Task: estimate the LAK on r2SCAN geometries result for an O atom (bonded to 1 In and 2 Ga; 3.08 Å from the defect) at an O vacancy (charge 0; the missing O was bonded to 2 In and 2 Zn; nearest metals In at 1.3 Å, In at 1.8 Å, Zn at 2.3 Å, Zn at 2.7 Å and Ga at 3.5 Å) in In-Ga-Zn oxide (amorphous, 2:1:1 metal atomic ratio) (remark: such values missed their lab check; a learned potential made the glass; includes a lasting rearrangement of the glass).
Answer: ¹⁷O quadrupolar coupling constant C_Q 4.27 MHz

Task: estimate the r²SCAN result for an O atom (bonded to 1 In and 2 Ga; 3.52 Å from the defect) at interstitial H (charge +1; as a hydroxyl; nearest metals Zn at 2.4 Å, Zn at 2.4 Å, Ga at 2.7 Å, In at 2.9 Å and Zn at 3.4 Å) in InGaZnO$_4$ (amorphous, low density, 4.75 g/cm³) (remark: such values missed their lab check; a learned potential made the glass).
Answer: ¹⁷O quadrupolar coupling constant C_Q 5.60 MHz and electric field gradient asymmetry parameter 0.70